Simulation summary

* Li2CuO2 (C2/m): WC (remark: doubtful) electronic density of states near the Fermi level (within about 0.4 eV) 0.443 states/eV per atom
* titanium aluminum gallium oxide (Ti2AlGaO6) (R3): PBEsol electronic density of states near the Fermi level (within about 0.4 eV) 0.506 states/eV per atom, spin polarization near the Fermi level 93.01 %, highest Gamma-point phonon wavenumber of the calculated cell 621.5 cm⁻¹, largest atomic spin magnetic moment 0.675 μB, enthalpy of mixing ΔH_mix from the R3c end members TiAlO3 and TiGaO3 3.148 meV atom⁻¹
* SnGe (R-3m): revPBE electronic density of states near the Fermi level (within about 0.4 eV) 0.061 states/eV per atom
* HfZrCN (R3m), W-for-Hf substitution, 1 in every 7 substituted: r2SCAN+SOC electronic density of states near the Fermi level (within about 0.4 eV) 0.218 states/eV per atom